First-principles data

FE o-phase ZrO₂ (Pca2_1) containing clusters of adjacent substitutional Y atoms (12.5% of cations) and compensating O vacancies (3.12% of O sites), lowest unconstrained ferroelectric switching pathway identified for 32 f.u., Zr₂₈Y₄O₆₂ supercell, zero external stress by HSE06 on r2SCAN+rVV10 geometries (remark: the polar phase is strongly distorted) -> calculated band gap (at the transition state) 5.0 eV
non-crystalline In–Ga–Zn oxide with [In]:[Ga]:[Zn] = 3:1:2, O atom (bonded to 2 In and 1 Zn; to 3 In and 1 Zn without the defect; 2.74 Å from the defect) at interstitial H (charge +1; as a hydroxyl; nearest metals Zn at 2.5 Å, Ga at 2.5 Å, In at 2.6 Å, In at 2.8 Å and In at 2.9 Å) by LAK on r2SCAN geometries (remark: such values missed their lab check; a learned potential made the glass) -> nuclear quadrupole coupling constant C_Q of ¹⁷O 5.16 MHz
CH2CO adsorbed on Si-terminated IrSi(011) (axes b < a < c) by optB88-vdW//rev-vdW-DF2 (remark: the same calculation in rev-vdW-DF2 missed its lab check on binding energies) -> ΔG_ads (harmonic approximation, 200 °C, 10 Pa) -0.50 eV, ΔG_ads (harmonic approximation, 300 °C, 10 Pa) -0.21 eV, ΔG_ads (harmonic approximation, 400 °C, 10 Pa) 0.07 eV
Pt5ZnP [P4/mmm] by r2SCAN -> unit-cell parameter a 3.888 angstrom, unit cell dimension c 6.943 angstrom
otherwise H-covered Si0.5Ge0.5(001)-2×1, strained to the lattice of Si (−2.0%), reaction Ge2H6(g) → GeH3* + GeH3* (dissociative adsorption; GeH3 goes to the Si atom and GeH3 to the Ge atom) at the two atoms of one dimer (bare Si and bare Ge), 2.36 nm² cell by r2SCAN+rVV10 (remark: not checked against measurements; one random arrangement of the alloy; other bonds change too; the product isn't quite the equation's) -> reaction energy with the separated reactants as the zero of energy, to the product -0.98 eV
4H-carborundum, Ge substitutional on C (Ge_C), 4H structure, h site of the C sublattice, 1 × 10^20 charge-neutral defects per cm³ by PBEsol (partly with r2SCAN force constants) + T-matrix and Boltzmann transport (remark: the same calculation in r2SCAN missed its lab check) -> ⟨τph-def⁻¹⟩ at 2 THz 0.66 ns⁻¹, ⟨τph-def⁻¹⟩ at 3 THz 5.7 ns⁻¹, ⟨τph-def⁻¹⟩ at 4 THz 60 ns⁻¹, ⟨τph-def⁻¹⟩ at 6 THz 130 ns⁻¹, ⟨τph-def⁻¹⟩ at 8 THz 110 ns⁻¹, ⟨τph-def⁻¹⟩ at 12 THz 93 ns⁻¹
Sn single atom + V_Se(top) in free-standing 1H-MoSe₂ monolayer, adatom arriving from the upper side, at its relaxed position by r2SCAN+rVV10 (remark: this method missed its lab check) -> out-of-plane position relative to the sheet centre plane 2.30 angstrom
reaction Ti(N(CH3)2)2Cl2* → Ti(N(CH3)2)Cl2* + N(CH3)2* on Si-terminated C54-TiSi2(111) precovered with 17.6 Si per nm², simulation cell of 1.36 nm² in the surface plane by RPBE//rev-vdW-DF2 (remark: the surface itself rearranges; the layer rearranges into a lower form than its reference; the layer has a lower arrangement that the search missed; the saddle has no imaginary mode on a rigid slab; counts from the reactant's rearranged layer; the search may have missed a lower arrangement of the layer; DFT didn't follow the whole path; the reactant is unbound in this method, so this means little) -> activation barrier relative to the adsorbed reactant 0.35 eV
GaN(101̄0) fully covered with Ga-NH₂ and N-H groups (one NH₂ per top Ga, one H per top N), surface N atom (bonded to 2 H and Ga; accepting 2 H bonds from N, donating an H bond to N; level with the surface's top heavy atom; one of 6 alike) by r2SCAN+rVV10 -> shortest N–H bond length 1.01 angstrom, maximum bond distance r_max(N–H) 1.02 angstrom, bond length d(N-Ga) 1.89 angstrom, shortest H···acceptor distance among hydrogen bonds accepted from N 2.25 angstrom, hydrogen-bond distance from the donated H to the N acceptor 2.25 angstrom
decomposition of adsorbed Al(C₂H₅)₂Cl to adsorbed Al(C₂H₅)Cl and adsorbed C₂H₅ on Al/Ni-terminated NiAl(110) by rev-vdW-DF2 (remark: this method puts whole depositions too far uphill) -> reaction energy E_rxn, non-interacting separate adsorbates 0.06 eV
elementary step CH₃* + O* → CH₂* + OH* on Rh(111) by optB88-vdW//rev-vdW-DF2 (remark: not checked against measurements) -> reaction energy E_rxn, non-interacting separate adsorbates 0.13 eV
α-PdCl₂ (110) surface, reaction Pd(NH3)2* + 2 Cl* → Pd vacancy + PdCl2(NH3)2(g) at a top Pd atom (originally bonded to 4 Cl), lateral cell area of 1.55 nm² by RPBE//r2SCAN+rVV10 (remark: not checked against measurements) -> desorption energy of the volatile etch product 1.25 eV